With PBEsol, we obtain for rhombohedral ordered Ge0.25Si0.75 (space group R3m) a lattice constant a of 3.880 Å, a lattice constant c of 19.00 Å, a density of 3.155 g/cm³ and a mean distance to the nearest neighbour of 2.363 Å. Calculations on tetragonal Ni2YB2C (space group I4/mmm) with PBEsol yield a lattice constant a of 3.506 Å, a lattice constant c of 10.30 Å, a density of 6.290 g/cm³ and a mean distance to the nearest neighbour of 1.847 Å. When it is measured, a = 3.52 Å (approximate).